{"formula": "radium manganese bromide (Ra2MnBr6)", "sg": "P2_1/c, monoclinic", "xc": "r2SCAN+U+rVV10 shifted to the HSE06 gap", "refractive index at long wavelengths": 1.87, "electronic permittivity": 3.48, "refractive index at 589 nm": 1.90, "birefringence at long wavelengths": 0.018, "birefringence at 589 nm": 0.019, "Abbe number": 34}
{"formula": "C12H19BiCl2N2", "sg": "P-1, triclinic", "xc": "r2SCAN+rVV10 shifted to the HSE06 gap", "refractive index at long wavelengths": 1.78, "electronic permittivity": 3.16, "refractive index at 589 nm": 1.82, "birefringence at long wavelengths": 0.108, "birefringence at 589 nm": 0.122, "Abbe number": 25}
{"formula": "cesium bismuth mercury sulfide (CsBiHg2S4)", "sg": "I222, orthorhombic", "xc": "r2SCAN+rVV10 shifted to the HSE06 gap", "refractive index at long wavelengths": 2.51, "electronic permittivity": 6.28, "refractive index at 589 nm": 2.90, "birefringence at long wavelengths": 0.428, "birefringence at 589 nm": 0.587, "onset of direct absorption at 1 per μm [eV]": 2.16}
{"formula": "Na3MoO4F", "sg": "Pnma, orthorhombic", "xc": "r2SCAN shifted to the HSE06 gap", "refractive index at long wavelengths": 1.68, "electronic permittivity": 2.84, "refractive index at 589 nm": 1.71, "birefringence at long wavelengths": 0.003, "birefringence at 589 nm": 0.004, "Abbe number": 34}
{"formula": "TcICl3", "sg": "Cc, monoclinic", "xc": "r2SCAN+rVV10 shifted to the HSE06 gap", "refractive index at long wavelengths": 2.43, "electronic permittivity": 5.89, "refractive index at 589 nm": 3.02, "birefringence at long wavelengths": 0.271, "birefringence at 589 nm": 0.521, "onset of direct absorption at 1 per μm [eV]": 1.93}
{"formula": "AgMgPO4", "sg": "P-1, triclinic", "xc": "r2SCAN shifted to the HSE06 gap", "refractive index at long wavelengths": 1.75, "electronic permittivity": 3.07, "refractive index at 589 nm": 1.77, "birefringence at long wavelengths": 0.033, "birefringence at 589 nm": 0.037, "Abbe number": 50}
{"formula": "C12H14CdI2N2", "sg": "C2/c", "xc": "r2SCAN+rVV10 shifted to the HSE06 gap", "refractive index at long wavelengths": 1.84, "electronic permittivity": 3.40, "refractive index at 589 nm": 1.90, "birefringence at long wavelengths": 0.162, "birefringence at 589 nm": 0.181, "Abbe number": 22}
{"formula": "cesium thallium zinc bromide (CsTl2ZnBr5)", "sg": "I4/mcm, tetragonal", "xc": "r2SCAN shifted to the HSE06 gap+SOC", "refractive index at long wavelengths": 2.04, "electronic permittivity": 4.18, "refractive index at 589 nm": 2.13, "birefringence at long wavelengths": 0.038, "birefringence at 589 nm": 0.054, "Abbe number": 17}
{"formula": "Rb2PdCl2F4", "sg": "I4/mmm, tetragonal", "xc": "r2SCAN shifted to the HSE06 gap", "refractive index at long wavelengths": 1.81, "electronic permittivity": 3.29, "refractive index at 589 nm": 1.90, "birefringence at long wavelengths": 0.333, "birefringence at 589 nm": 0.442, "Abbe number": 12}
{"formula": "TlAlGeO4", "sg": "P31c, trigonal", "xc": "r2SCAN shifted to the HSE06 gap", "refractive index at long wavelengths": 1.80, "electronic permittivity": 3.25, "refractive index at 589 nm": 1.84, "birefringence at long wavelengths": 0.018, "birefringence at 589 nm": 0.021, "Abbe number": 33}
{"formula": "BaNiP2O7", "sg": "P-1", "xc": "r2SCAN+U shifted to the HSE06 gap", "refractive index at long wavelengths": 1.68, "electronic permittivity": 2.84, "refractive index at 589 nm": 1.70, "birefringence at long wavelengths": 0.028, "birefringence at 589 nm": 0.029, "Abbe number": 65}
{"formula": "strontium vanadium molybdenum oxide (Sr2VMoO6)", "sg": "Cmmm, orthorhombic", "xc": "r2SCAN+U shifted to the HSE06 gap", "refractive index at long wavelengths": 3.04, "electronic permittivity": 9.23, "refractive index at 589 nm": 2.51, "birefringence at long wavelengths": 0.854, "birefringence at 589 nm": 2.153, "onset of direct absorption at 1 per μm [eV]": 1.13}